DFT results

| Crystal | Case | Method | Remark | Result |
|---|---|---|---|---|
| adsorbate-free Ru(0001) | surface Ru atom (bonded to 9 Ru, and to N and Ti of the adsorbate; 0.2 Å above the adsorbate-free surface's top heavy atom) beside intact adsorbed Ti(NMe2)4, coverage 0.99 × 10¹⁴ cm⁻² | r²SCAN ΔSCF on r²SCAN+rVV10 geometries | its lab check passed, but had no case like this | EB(Ru 3d5/2) (EF = 0, calibrated to one experimental line) 279.81 eV; binding energy offset of the ruthenium 3d5/2 photoemission peak from the substrate's own peak -0.19 eV; initial-state contribution to the Ru 3d5/2 core-level shift relative to the substrate peak -0.22 eV; final-state component of the Ru 3d5/2 CLS (referenced to the substrate line) 0.03 eV |
| clean RuAl(110) slab | surface Ru atom (bonded to 6 Al and 4 Ru, and to Cl and W of the adsorbate; 0.2 Å above the adsorbate-free surface's top heavy atom; one of 2 alike) beside reacted WOCl4 (split into Cl3OW (on Al and Ru) and Cl (on Al and Ru)), coverage 1.00 × 10¹⁴ cm⁻² | PBEsol ΔSCF on r²SCAN+rVV10 geometries | its lab check passed, but had no case like this; its calibration, in a metal, may not carry over; other products may be lower | EB(Ru 3d5/2) (EF = 0, calibrated to one experimental line) 279.16 eV |